Formula & Symmetry & Functional & Remark & Energy of mixing from Ni3AgAl4 and Ni3CuAl4 in the Cmmm structure [meV/atom] \\
\hline
Ni6CuAgAl8 & Cmmm & DFT (r2SCAN) & doubtful: it includes the strain energy of another functional's geometry & 7.789 \\